Calculated properties

At the OFR2 level, a neutral Ta vacancy (site 3 of 3) in Ta3MoS7Se (R3m) (36-atom cell) shows a DOS near EF (about ±0.4 eV) of 0.530 states/eV per atom.

According to MACE-MPA-0 (machine-learned potential), Pt4Cu (I4/m) (remark: without LO-TO splitting) has an ω_max(Γ) of 171 1/cm.

According to OFR2, Sr2Ca2MgCdP4 (#8) has a cell volume per atom of 24.3 Å^3/atom.

According to HSE06, substitutional gallium on the silicon site in YMn2Si2 (#139) (25% Ga) has a DOS near EF (about ±0.4 eV) of 0.428 states/eV per atom, a spin polarisation in the vicinity of the Fermi level of -11.90 %, a cell spin magnetic moment of 13.95 μB and a largest local magnetic moment (spin contribution) of 3.567 μB.

According to r2SCAN+D3(BJ), substitutional mercury on the silver site in AgS2 (#69) (1 in 10) has a DOS near EF (about ±0.4 eV) of 0.179 states/eV per atom.

According to r²SCAN, Y5TaNbO12 (#5) has a DOS near EF (about ±0.4 eV) of 0.078 states/eV per atom and a mixing enthalpy with respect to C2/m Y5Nb2O12 and C2/m Y5Ta2O12 of -2.230 meV/atom.

At the PET-OMat-S (machine-learned potential) level, a neutral copper-on-scandium antisite (12-fold site) in Sc2Cu2Si3 (#11) (28-atom cell, from the pure elements) shows a defect formation energy of 2.86 eV.

According to r²SCAN, the (001) surface plane of Ti5Nb2 (#15) (5.4 Å film) has a calculated bandgap energy of 0.00 eV.